| Compound | Space group | System | Method | Spectral reflectance at 633 nm [%] | Plasmonic figure of merit −ε′/ε″ at 633 nm | L* colour parameter | a* value | b* color value (+ yellow, − blue) | Chroma C* |
|---|---|---|---|---|---|---|---|---|---|
| Bi$_{10}$Se$_{3}$ (bismuth selenide) | R-3m, No. 166 | wavelength: 633, thickness: 10 | r2SCAN meta-GGA | 65 | 0.00 | 86 | -2 | -3 | 3 |